compound, case, functional, remark, result
gas-phase reaction CH3CH2SH + Si(NH2)4 → NH3 + Si(NH2)3(SCH2CH3), second reactant: a molecular model of an amino group; surface modeled: silicon nitride, ωB97X-D3(BJ), -, r_H–N (new bond in product 1) 1.01 Å; MBO of the newly formed H–N bond in product 1 1.00; interatomic distance R(Si-S) of the newly created bond in the second product 2.13 Å; BO_Mayer(Si–S) of the new bond in product 2 1.13; partial atomic charge of silicon in the second product (Hirshfeld method) 0.41 e
transition state of the gas-phase reaction Hf(N(CH3)2)4 + Si(NH2)4 → Hf(NHSi(NH2)3)(N(CH3)2)3 + HN(CH3)2, singlet path; second reactant: a molecular model of an amino group; surface modeled: silicon nitride, ωB97X-D3(BJ), "another of the model's groups binds in the highest saddle, which may lie too low", length of the developing hydrogen–nitrogen bond 1.41 Å; forming-bond H-N Mayer BO 0.33
transition state of the gas-phase reaction Si(CH3)3(NHSi(CH3)3) + Si(OH)2(OSiH3)2 → Si(CH3)3(OSi(OH)(OSiH3)2) + Si(CH3)3(NH2), singlet path; second reactant: a molecular model of a geminal silanol; surface modeled: silica, ωB97X-D3(BJ), -, length of the developing hydrogen–nitrogen bond 1.04 Å; forming-bond H-N Mayer BO 0.82
product complex of the gas-phase reaction Ti(N(CH3)2)4 + C6H5OH → Ti(OC6H5)(N(CH3)2)3 + HN(CH3)2, "singlet; second reactant: a molecular model of a phenolic hydroxyl; surface modeled: an oxidised carbon mask, or a resist", ωB97X-D3(BJ), -, d(H–N) for the bond formed by the reaction 1.01 Å; H–N Mayer BO (bond made in the reaction) 0.94
gas-phase reaction CH3C(O)OH + Si(NH2)(OSiH3)3 → NH3 + Si(OSiH3)3(OC(O)(CH3)), second reactant: a molecular model of an amino group on oxide; surface modeled: silicon oxynitride, ωB97X-D3(BJ), -, r_H–N (new bond in product 1) 1.01 Å; MBO of the newly formed H–N bond in product 1 1.00; interatomic distance R(Si-O) of the newly created bond in the second product 1.68 Å; BO_Mayer(Si–O) of the new bond in product 2 1.11; q_Hirshfeld(Si) at the reaction site in the second product 0.62 e
transition state for gas-phase addition of NH3 to MoOCl3 to form Mo(NH2)(OH)Cl3, reaction path with spin multiplicity 2, ωB97X-D3(BJ), -, breaking H–N bond length 1.54 Å; MBO of the breaking H–N bond 0.23; length of the developing molybdenum–nitrogen bond 2.08 Å; forming-bond Mo-N Mayer BO 0.80; length of the developing hydrogen–oxygen bond 1.12 Å; forming-bond H-O Mayer BO 0.60
the gas-phase reaction MoO2Br2 + Si(NH2)4 → MoO(NHSi(NH2)3)(OH)Br2, second reactant: a molecular model of an amino group; surface modeled: silicon nitride, ωB97X-V, "the new group bends back onto the metal, which a surface may not allow", H···N distance for the cleaved bond in the product 3.75 Å; Mayer bond order of the broken H-N bond in the product 0.00; length of the newly formed Mo–N bond in the product 1.90 Å; product Mayer bond order for the newly created Mo–N bond 1.20; length of the newly formed H–O bond in the product 0.97 Å; product Mayer bond order for the newly created H–O bond 0.93
gas-phase reaction Ru(cyclo[CHCHCHCHN])(EtCp) + Si(NH2)4 → Ru(NHSi(NH2)3)(EtCp) + cyclo[CHCHCHCHNH], second reactant: a molecular model of an amino group; surface modeled: silicon nitride, ωB97X-D3(BJ), -, interatomic distance R(H-N) of the newly created bond in the second product 1.00 Å; BO_Mayer(H–N) of the new bond in product 2 0.99
transition state of the gas-phase reaction Mo(cyclo[CH2CHCHCHCHCHCH])(CO)2 + cyclo[NHSiH2NHSiH2] → MoH(cyclo[CH2CHCHCHCHCHCH])(cyclo[NSiH2NHSiH2])(CO)2, singlet path; second reactant: a molecular model of a silazane ring of two Si; surface modeled: silicon nitride, ωB97X-D3(BJ), -, breaking H–N bond length 1.61 Å; MBO of the breaking H–N bond 0.12; length of the developing molybdenum–hydrogen bond 1.67 Å; forming-bond Mo-H Mayer BO 0.64; length of the developing molybdenum–nitrogen bond 2.17 Å; forming-bond Mo-N Mayer BO 0.48
the gas-phase reaction HN(CH3)2 + Si(OH)3(Si(OH)3) → SiH(OH)3 + Si(OH)3(N(CH3)2), "second reactant: a molecular model of an oxygen vacancy, which is an Si-Si bond; surface modeled: silica", ωB97X-D3(BJ), -, distance between the H and N atoms of the reacting bond in the first reactant 1.01 Å; Mayer bond order in reactant 1 of the H–N bond involved in the reaction 0.98; reactive silicon–silicon bond length in the second reactant 2.32 Å; Mayer bond order (MBO) of the second reactant's reacting Si–Si bond 0.88; Hirshfeld charge of the reacting Si atom in the second reactant 0.42 e
transition state of the gas-phase reaction MoOF4 + Si(NH2)(OSiH3)3 → Mo(NHSi(OSiH3)3)(OH)F4, singlet path; second reactant: a molecular model of an amino group on oxide; surface modeled: silicon oxynitride, ωB97X-D3(BJ), -, breaking H–N bond length 1.46 Å; MBO of the breaking H–N bond 0.23; length of the developing molybdenum–nitrogen bond 2.11 Å; forming-bond Mo-N Mayer BO 0.82; length of the developing hydrogen–oxygen bond 1.11 Å; forming-bond H-O Mayer BO 0.62
transition state of the gas-phase protolysis Si(CH3)3(N(CH3)2) + HCl → SiCl(CH3)3 + HN(CH3)2, S = 0 pathway, ωB97X-D3(BJ), -, length of the developing hydrogen–nitrogen bond 1.02 Å; forming-bond H-N Mayer BO 0.91
HN(CH3)2···cyclo[OSiH2OSiH2] reactant complex leading to CH3N(CH3)SiH2OSiH2OH in the gas phase, singlet; second reactant: a molecular model of a siloxane ring of two Si; surface modeled: silica, ωB97X-D3(BJ), -, length of the H–N bond that is cleaved in the reaction 1.02 Å; MBO of the H–N bond that breaks in the reaction 0.95; length of the Si–O bond that is cleaved in the reaction 1.71 Å; MBO of the Si–O bond that breaks in the reaction 0.97; d(H–O) for the bond formed by the reaction 2.53 Å; H–O Mayer BO (bond made in the reaction) 0.00
C6H5NH2···Si(O)(OSiH3)2 reactant complex on the gas-phase reaction path to Si(OH)(OSiH3)2(NHC6H5), "singlet; second reactant: a molecular model of a silanone, which is an Si=O; surface modeled: silica", ωB97X-D3(BJ), -, length of the H–N bond that is cleaved in the reaction 1.02 Å; MBO of the H–N bond that breaks in the reaction 0.93; d(H–O) for the bond formed by the reaction 2.85 Å; H–O Mayer BO (bond made in the reaction) 0.00; d(Si–N) for the bond formed by the reaction 1.94 Å; Si–N Mayer BO (bond made in the reaction) 0.66
product complex of the gas-phase protolysis Sc(N(CH3)2)3 + HCl → Sc(N(CH3)2)2Cl + HN(CH3)2, multiplicity = 1, ωB97X-D3(BJ), -, d(H–N) for the bond formed by the reaction 1.02 Å; H–N Mayer BO (bond made in the reaction) 0.94
transition state of the gas-phase reaction Ru(tmm)(CO)2 + Si(NH2)(OSiH3)3 → RuH(NHSi(OSiH3)3)(tmm)(CO)2, singlet path; second reactant: a molecular model of an amino group on oxide; surface modeled: silicon oxynitride; tmm: trimethylenemethane, ωB97X-D3(BJ), -, breaking H–N bond length 1.76 Å; MBO of the breaking H–N bond 0.13; length of the developing ruthenium–hydrogen bond 1.59 Å; forming-bond Ru-H Mayer BO 0.61; length of the developing ruthenium–nitrogen bond 2.13 Å; forming-bond Ru-N Mayer BO 0.54